[r²SCAN] V₂Rh₃O₁₀ in P2₁/c, No. 14: formation energy = -1.65 eV/atom
[r2SCAN+rVV10] NiMg₃Sb in P3̄m1, No. 164: formation energy = -0.19 eV/atom